{"formula": "hexagonal ZrPtGe", "sg": "P6₃mc, No. 186", "case": "Sn at the Ge position, 1 out of 12", "xc": "HSE06 hybrid DFT", "electronic DOS in a window of about ±0.4 eV centered on the Fermi energy [states/eV per atom]": 0.205}
{"formula": "AgInSe2", "sg": "R-3m", "xc": "rMS-RPBEl", "electronic DOS in a window of about ±0.4 eV centered on the Fermi energy [states/eV per atom]": 0.336}
{"formula": "triclinic RuAgO₄", "sg": "P-1, No. 2", "xc": "r2SCAN+D3(BJ)-ATM", "electronic DOS in a window of about ±0.4 eV centered on the Fermi energy [states/eV per atom]": 0.440}
{"formula": "trigonal Ag₈Cu", "sg": "P-31m, No. 162", "case": "neutral Ag vacancy (next to 9 Ag and 3 Cu), supercell size: 27 atoms", "xc": "r2SCAN meta-GGA", "remark": "doubtful", "electronic DOS in a window of about ±0.4 eV centered on the Fermi energy [states/eV per atom]": 0.270}
{"formula": "Cu2Sb-type MnAlGe", "case": "As at the Al position, 1 out of 8", "xc": "DFT (PBEsol)", "electronic DOS in a window of about ±0.4 eV centered on the Fermi energy [states/eV per atom]": 0.583, "spin polarisation near the Fermi level [%]": -46.24, "total spin moment per cell [μ_B]": 10.86, "largest single-site spin moment (m_max) [μ_B]": 1.648}
{"formula": "cubic MnRhCoSi", "sg": "F-43m, No. 216", "case": "Ga at the Co position, 1 out of 8", "xc": "r2SCAN meta-GGA", "electronic DOS in a window of about ±0.4 eV centered on the Fermi energy [states/eV per atom]": 0.251, "spin polarisation near the Fermi level [%]": 73.36, "total spin moment per cell [μ_B]": 40, "largest single-site spin moment (m_max) [μ_B]": 3.578}
{"formula": "tetragonal InBi", "sg": "P4/nmm, No. 129", "case": "Sn at the Bi position, 1 out of 16", "xc": "OFR2", "electronic DOS in a window of about ±0.4 eV centered on the Fermi energy [states/eV per atom]": 0.379}
{"formula": "tetragonal Hf₄RuRh₃", "sg": "I4/mmm, No. 139", "case": "Ta at the Hf position, 1 out of 16", "xc": "SOGGA", "electronic DOS in a window of about ±0.4 eV centered on the Fermi energy [states/eV per atom]": 0.802}
{"formula": "hexagonal CaPtAs", "sg": "P-6m2, No. 187", "case": "neutral As vacancy, supercell size: 24 atoms", "xc": "rMS-RPBEl", "remark": "doubtful", "electronic DOS in a window of about ±0.4 eV centered on the Fermi energy [states/eV per atom]": 0.457}
{"formula": "Ti2MoCo", "sg": "Fm-3m", "xc": "DFT (PBEsol)", "electronic DOS in a window of about ±0.4 eV centered on the Fermi energy [states/eV per atom]": 0.915}
{"formula": "tetragonal Ti₄MoRu₃", "sg": "P4/mmm, No. 123", "case": "Hf at the Ti position (next to 8 Ru), 1 out of 16", "xc": "HSE06 hybrid DFT", "electronic DOS in a window of about ±0.4 eV centered on the Fermi energy [states/eV per atom]": 0.446}
{"formula": "A15 Mo3Sn", "sg": "Pm-3n", "case": "Hf substituting for Mo, 1 in 24", "xc": "r2SCAN+SOC", "electronic DOS in a window of about ±0.4 eV centered on the Fermi energy [states/eV per atom]": 0.536}
{"formula": "hexagonal Ti₅Sn₃", "sg": "P6₃/mcm, No. 193", "case": "Cd at the Sn position, 1 out of 12", "xc": "BEEF-vdW", "electronic DOS in a window of about ±0.4 eV centered on the Fermi energy [states/eV per atom]": 0.976}
{"formula": "WPt", "sg": "Amm2", "case": "Ir substituting for Pt (next to 4 Pt and 8 W), 1 in 18", "xc": "BEEF-vdW", "electronic DOS in a window of about ±0.4 eV centered on the Fermi energy [states/eV per atom]": 0.611}
{"formula": "rhombohedral La₈SnSb₃Te₄", "sg": "R-3m, No. 166", "case": "neutral La vacancy (next to 3 Sb and 3 Te), supercell size: 32 atoms", "xc": "DFT (PBEsol)", "electronic DOS in a window of about ±0.4 eV centered on the Fermi energy [states/eV per atom]": 0.310}
{"formula": "hexagonal CaCu₂Zn₉", "sg": "P6/mmm, No. 191", "case": "neutral Cu vacancy, supercell size: 36 atoms", "xc": "DFT (PBEsol)", "electronic DOS in a window of about ±0.4 eV centered on the Fermi energy [states/eV per atom]": 0.275}
{"formula": "Sr2In3", "sg": "C2/m", "case": "Pb substituting for In (site 1 of 3), 1 in 18", "xc": "r2SCAN meta-GGA", "electronic DOS in a window of about ±0.4 eV centered on the Fermi energy [states/eV per atom]": 0.643}
{"formula": "tetragonal ZrPd₁₂Bi₃", "sg": "P4/mmm, No. 123", "case": "neutral Bi vacancy (site 2 of 2), supercell size: 32 atoms", "xc": "r2SCAN+D3(BJ)-ATM", "electronic DOS in a window of about ±0.4 eV centered on the Fermi energy [states/eV per atom]": 0.460}
{"formula": "tetragonal WCrCo₂", "sg": "P4/mmm, No. 123", "case": "Hf at the W position, 1 out of 8", "xc": "HSE06 hybrid DFT", "electronic DOS in a window of about ±0.4 eV centered on the Fermi energy [states/eV per atom]": 0.454}
{"formula": "tetragonal Ba₂MgAg₂", "sg": "P4/mbm, No. 127", "case": "Ca at the Mg position, 1 out of 6", "xc": "r2SCAN meta-GGA", "electronic DOS in a window of about ±0.4 eV centered on the Fermi energy [states/eV per atom]": 0.689}
{"formula": "hexagonal CrNi₇", "sg": "P-6m2, No. 187", "case": "Pd at the Ni position (site 3 of 3), 1 out of 21", "xc": "HSE06 hybrid DFT", "electronic DOS in a window of about ±0.4 eV centered on the Fermi energy [states/eV per atom]": 0.336, "spin polarisation near the Fermi level [%]": -3.23, "total spin moment per cell [μ_B]": 29.56, "largest single-site spin moment (m_max) [μ_B]": 3.585}
{"formula": "hexagonal Mg₇Zn", "sg": "P-6m2, No. 187", "case": "neutral Mg antisite on the Zn site, supercell size: 48 atoms", "xc": "DFT (PBEsol)", "remark": "doubtful", "electronic DOS in a window of about ±0.4 eV centered on the Fermi energy [states/eV per atom]": 0.339}
{"formula": "hexagonal Sr₂RuGa₃", "sg": "P6₃/mmc, No. 194", "xc": "HSE06 hybrid DFT", "electronic DOS in a window of about ±0.4 eV centered on the Fermi energy [states/eV per atom]": 0.461}
{"formula": "Mn5Si3-type Zr₅Si₃", "xc": "HSE06 hybrid DFT", "electronic DOS in a window of about ±0.4 eV centered on the Fermi energy [states/eV per atom]": 0.348}